Computed values

We ran r2SCAN on Fe6Co9Cu (space group Pm-3m) and found that its volume is 11.3 Å³/atom.
We ran r2SCAN on K2NiH6 (space group P-3m1) and found that its volume is 13.3 Å³/atom.
We ran r2SCAN on LiPt2Ga4 (space group P4/mmm) and found that its density is 10.25 g/cm³, its energy above competing phases is 187 meV/atom, its cohesive energy is 3.93 eV/atom and its states at Fermi level is 0.27 per eV per atom.
We ran PBE on Mn2Co (space group I4/mmm) and found that its net moment is 0.00 μB/atom.
When BaBiO(BO3) (space group C2/m) is calculated with r2SCAN, the calculated band gap is 3.94 eV.
When Gd2Pt12B5 (space group P1) is calculated with r2SCAN (remark: the magnetic order is undecided), the largest atomic moment is 7.00 μB, the magnetisation is 0.00 T, the size of the spin polarisation at Fermi level is 0.0 % and the lead of parallel spins over the best other order is -3 meV per magnetic atom.
We ran r2SCAN+rVV10 on ordered ThSe1.5S0.5 (space group P21) and found that its net moment is 0.00 μB/atom.
When SrBiCo2O6 (space group P1) is calculated with r2SCAN, the largest atomic moment is 2.63 μB, the magnetisation is 0.51 T and the lead of parallel spins over the best other order is 12 meV per magnetic atom.
We ran PBEsol with Hubbard-I f levels on Ce3Pt2Sn3 (space group Cmcm) and found that its calculated gap in the Hubbard-I limit, where it is zero or a 4f level sets it is 0.0 eV.
When CsSnF5 (space group P4/mmm) is calculated with r2SCAN+rVV10, the density is 4.02 g/cm³, the energy above competing phases is 20 meV/atom and the cohesive energy is 4.16 eV/atom.
We ran r2SCAN+U on Na2CuFeO4 (space group P2/m) and found that its net moment is 0.00 μB/atom.
When MnBO3 (space group C2/c) is calculated with a learned potential, quasi-harmonic to first order, on a structure that the potential relaxed and DFT didn't, the mean linear thermal expansion at 300 K by a learned potential is 6.3 10⁻⁶/K, the mean linear thermal expansion from 300 to 1000 K by a learned potential is 7.8 10⁻⁶/K, the mean Grüneisen parameter at 300 K by a learned potential is 1.06 and the thermal pressure coefficient at 300 K by a learned potential is 3.00 MPa/K.
We ran r2SCAN on B3O4F (space group Fdd2) and found that its electronic permittivity by r2SCAN is 2.00.
We ran PBE on YMgNi4 (space group F-43m) and found that its energy of formation is -0.40 eV/atom.
When NaGaTi2O6 (space group Amm2) (compare: mixture) is calculated with PBEsol, the volume in PBEsol is 12.12 Å³ per atom and the formation energy in PBEsol is -2.614 eV per atom.
We ran PBEsol+DMFT at 600 K with a fixed double counting, paramagnetic on NiCoS4 (space group P21/c) (double counting: fixed, kelvin: 600) and found that its paramagnet's gap by DMFT is 0.0 eV, its mass enhancement by DMFT is 2.2, its electronic heat capacity coefficient γ by DMFT, per formula unit is 25.9 mJ/(mol K²), its paramagnet's largest lasting local moment along one axis by DMFT is 0.7 μB and its largest instantaneous local moment along one axis by DMFT is 1.50 μB.
We ran HSEsol on Na3Tm5Ag2Te10 (space group P-3m1) and found that its volume is 30.1 Å³/atom.
When NaMn2F7 (space group C2/c) is calculated with PBE, the density is 2.93 g/cm³, the energy above competing phases is 25 meV/atom, the cohesive energy is 4.22 eV/atom and the states at Fermi level is 0.02 per eV per atom.
We ran r2SCAN+U on Ag2Mn3O8 (space group C2/m) and found that its density is 5.70 g/cm³, its energy above competing phases is 41 meV/atom and its states at Fermi level is 0.25 per eV per atom.
When β-sodium disulphide is calculated with HSE06, the calculated band gap is 2.34 eV.
We ran r2SCAN+D4 on TaXeF7 (space group P1) and found that its density is 4.57 g/cm³ and its energy above competing phases is 9 meV/atom.
We ran r2SCAN on AlVMo2O6 (space group R32) and found that its net moment is 0.00 μB/atom.
We ran r2SCAN+rVV10 on BaBi2O4Cl (space group P4/mmm) and found that its energy of formation is -1.67 eV/atom.
We ran r2SCAN+U+rVV10 on LiV2O3(OH) (space group P21/m) and found that its volume is 9.1 Å³/atom.
We ran r2SCAN with independent particles and HSE06's gap, where absorption reaches 1 per μm on AcCuS2 (space group Pnma) (gap: HSE06, wavelength: 589, thickness: 500) (remark: by direct transitions alone, 0.13 eV above the indirect gap) and found that its photon energy at which absorption reaches 1 per μm is 1.64 eV.
We ran LDA against the same mixture on NaBaFe2O6 (space group P4/mmm) (compare: mixture) and found that its energy in LDA above the mixture of its competing phases is 135 meV per atom.
When HgCd2I6 (space group I-42m) is calculated with PBE, the energy of formation is -0.52 eV/atom.
When RbZr2HTe2 (space group P4/mmm) is calculated with r2SCAN, the density is 5.41 g/cm³, the energy above competing phases is 28 meV/atom, the cohesive energy is 4.13 eV/atom and the states at Fermi level is 0.37 per eV per atom.
When Cs2KBiCl6 (space group P21/c) is calculated with r2SCAN+rVV10, the bulk modulus is 19 GPa.
When BaPd3Pb2 (space group Pmmn) is calculated with r2SCAN, the net moment is 0.00 μB/atom.
We ran r2SCAN on TlCr4VS8 (space group Cm) and found that its density is 4.57 g/cm³, its energy above competing phases is 5 meV/atom and its cohesive energy is 4.21 eV/atom.
We ran r2SCAN+U on Tl2NiCoCl6 (space group P4/mmm) and found that its net moment is 0.00 μB/atom.